DFT results

[r2SCAN+SOC] Au1 Ga1 Pd2 Sc4 in R-3m, rhombohedral, (10-10) face, 6.7 Å film: work function φ = 3.42 eV
[r2SCAN-L] Sb3 Sn1 in R-3m, rhombohedral: calculated energy band gap = 0.00 eV
[r2SCAN+rVV10] Fe1 Sc4 Te1 in C2/c, monoclinic, (001) face, 7.6 Å film: DOS near E_F (about ±0.2 eV) = 0.979 states/eV per atom
[hybrid DFT (HSE06)] F4 H4 O2 Rb1 V1 in C2/c, monoclinic, neutral missing fluorine atom (Va_F) (site 1 of 2), 24-atom cell: calculated gap between the highest occupied and lowest unoccupied levels = 0.962 eV, total spin moment per cell = 5 μB, maximum spin magnetic moment on a single atom = 2.696 μB
[HSE12s] Ge5 Pb1 Se6 in P-62m, hexagonal: volume = 23.7 Å3/atom
[DFT (r2SCAN)] Al3 As2 In1 P2 in P3m1, trigonal, neutral missing arsenic atom (v_As) (next to 3 Al and 1 In), 72-atom cell: average outward displacement of the defect's nearest neighbors = -0.185 Å, greatest distance moved by any host atom = 0.651 Å
[DFT (r2SCAN)] Co1 Cr1 Ti2 in Fm-3m, cubic, (110) face, 4.2 Å film (remark: doubtful): DOS near E_F (about ±0.2 eV) = 0.799 states/eV per atom, spin polarisation near the Fermi level = -2.58 %, maximum spin magnetic moment on a single atom = 3.332 μB
[DFT (LDA)] Ga2 Rh2 Sr1 in I4/mmm, tetragonal, (100) face, 8.6 Å film (remark: doubtful: it includes the strain energy of another functional's geometry): surface energy = 1.55 J/m2
[DFT (r2SCAN)] In3 Mg2 Mn1 S8 in R-3m, rhombohedral, silver atom occupying a magnesium lattice site (Ag_Mg), 1 in 4: unit-cell edge length a = 7.570 Å, c = 18.36 Å, average distance from the dopant site to its 4 nearest neighbors = 2.509 Å, relative change in volume per atom = -0.300 %
[hybrid DFT (HSE06)] Au4 In2 Sb1 in R-3m, rhombohedral (remark: doubtful: it includes the strain energy of another functional's geometry): E_f = -0.03 eV/atom
[MACE-MPA-0 (machine-learned potential)] Sc2Nb2Fe2SiGe3 in Cm: isotropic aggregate V_S = 3.196 km/s, Debye temperature derived from elastic moduli = 421.0 K
[r2SCAN+D4] Cd6SSe3Te2 in Cm, neutral Te vacancy (site 2 of 2), 24-atom cell: calculated largest E_g near the Fermi energy = 1.084 eV, calculated gap between the highest occupied and lowest unoccupied levels = 1.084 eV
[SevenNet-l3i5 (machine-learned potential)] As1 Au1 Eu1 in P63/mmc, hexagonal, (11-20) face, 4.4 Å film: surface energy = 0.63 J/m2
[HISS+SOC] Hf1 Mo1 Ni1 Ti1 in P4mm, tetragonal, (110) face, 6.7 Å film: calculated energy band gap = 0.00 eV
[HSEsol] Ga1 N1 Sr1 in P4/nmm, tetragonal, (100) face, 5.7 Å film: calculated energy band gap = 0.62 eV
[hybrid DFT (HSE06)] TiS in P63/mmc, Br substituting for S, 1 in 18: DOS near E_F (about ±0.4 eV) = 0.400 states/eV per atom
[DFT (PBEsol)] Al8 Ir1 Ti2 in P4/mmm, tetragonal: volume = 15.9 Å3/atom
[DFT (PBEsol)] Al1 Mn3 V2 in P4/mmm, tetragonal (remark: without LO-TO splitting): ω_max(Γ) = 349 cm-1
[r2SCAN+rVV10] Co4 Fe1 Ga3 in P4/mmm, tetragonal (remark: doubtful): spin polarisation near the Fermi level = 18.27 %
[r2SCAN+D3(BJ)] Sn2HfF8, neutral F vacancy (site 3 of 3) in a sheet, 33-atom cell: total spin moment per cell = 1 μB, maximum spin magnetic moment on a single atom = 0.117 μB
[hybrid DFT (HSE06)] In8P5As3 in P3m1, S substituting for P (site 5 of 5), 1 in 15: calculated largest E_g near the Fermi energy = 0.594 eV, calculated gap between the highest occupied and lowest unoccupied levels = 0.000 eV
[AM05] Bi1 In1 S2 in R-3m, rhombohedral: DOS near E_F (about ±0.4 eV) = 0.157 states/eV per atom
[HISS] Fe6 Ga6 Mn1 in Immm, orthorhombic, neutral manganese-on-gallium antisite (Mn_Ga) (6-fold site), 26-atom cell: DOS near E_F (about ±0.4 eV) = 0.259 states/eV per atom, spin polarisation near the Fermi level = -29.36 %, total spin moment per cell = 41.72 μB, maximum spin magnetic moment on a single atom = 4.256 μB
[HISS] C1 Mn1 O3 in P2/c, monoclinic, germanium atom occupying a carbon lattice site (Ge_C), 1 in 6 (remark: not the ground state): calculated largest E_g near the Fermi energy = 5.222 eV, calculated gap between the highest occupied and lowest unoccupied levels = 5.222 eV, total spin moment per cell = 30 μB, maximum spin magnetic moment on a single atom = 4.466 μB
[TM] Hf3 Mn1 Zr2 in Cmmm, orthorhombic, (100) face, 4.9 Å film: calculated energy band gap = 0.00 eV
[DFT (r2SCAN)] Al5 Co6 Fe1 in C2/m, monoclinic, mercury atom occupying an aluminum lattice site (Hg_Al) (site 3 of 3), 1 in 15: DOS near E_F (about ±0.4 eV) = 0.471 states/eV per atom, spin polarisation near the Fermi level = 8.24 %, total spin moment per cell = 20.31 μB, maximum spin magnetic moment on a single atom = 3.015 μB
[DFT (LDA)] As1 Au1 K1 Rb1 in Ama2, orthorhombic: calculated energy band gap = 0.92 eV
[DFT (r2SCAN)] Au1 V1 in P21/m, monoclinic: DOS near E_F (about ±0.2 eV) = 0.773 states/eV per atom, average electron speed at the Fermi level = 3.247 10⁵ m/s
[DFT (r2SCAN)] Ti2Pd9Al in P4/mmm, Sn substituting for Al, 1 in 4: ΔE_sub = 0.57 eV
[r2SCAN+SOC] As1 P3 Te4 Y8 in R-3m, rhombohedral: DOS near E_F (about ±0.4 eV) = 0.347 states/eV per atom
[DFT (r2SCAN)] Fe6 Si6 Y1 in P6/mmm, hexagonal, (10-11) face, 11.1 Å film: DOS near E_F (about ±0.2 eV) = 0.476 states/eV per atom, spin polarisation near the Fermi level = -19.84 %, maximum spin magnetic moment on a single atom = 2.637 μB
[DFT (PBEsol)] Sb1 Sc5 Se4 in Immm, orthorhombic: Debye temperature derived from elastic moduli = 343.5 K